First-principles data

Task: estimate the PBEsol result for the solute Mo on the (111) surface of Rh in Fm-3m (unreconstructed, with the B step (close-packed, with a triangular microfacet), on the vicinal (332) surface with terraces 12.3 Å wide, one Mo per 8.0 Å of step, with Mo as an adatom on the terrace, in an fcc hollow) (remark: not checked against measurements; on a coarse k-mesh).
Answer: site energy referenced to the most favourable on-terrace adatom site 0.19 eV